the transition state for diffusion of N into the stepped Ir(211) surface, the most weakly bound atom of an adsorbed layer of 5.5 N atoms/nm² (4 per cell), with the others left on the surface, between its most stable site up to 2.15 Å deep and that 2.15 to 4.3 Å deep / rev-vdW-DF2 / height of N above the clean surface's top atoms: -3.00 Å / distance from N to the nearest Ir: 1.85 Å / distance from N to the nearest other N of the layer: 4.49 Å / Bader charge of N: -0.79 e
interstitial N impurity in the subsurface of Mo(321) (stepped), the most weakly bound atom of an adsorbed layer of 5.4 N atoms/nm² (3 per cell), with the others left on the surface, most stable site up to 2.15 Å deep / rev-vdW-DF2 / height of N above the clean surface's top atoms: -1.76 Å / distance from N to the nearest Mo: 1.98 Å / distance from N to the nearest other N of the layer: 2.95 Å / Bader charge of N: -1.42 e